Computed values

Task: estimate the DD-PBE0 on HSE06 geometries result for interstitial O next to interstitial O in HfO2 [Pca21] (charge +1, spin 1/2, about C1 symmetry, nucleus: O with 1 O at 1.32 Å and 2 Hf at 2.15 to 2.18 Å, part of the defect and with the most spin) (remark: this charge is never the stable one; the electron may be partly the host's own; the sign means little, as η is near 1).
Answer: eQV_zz/h at the ¹⁷O nucleus 12.8 MHz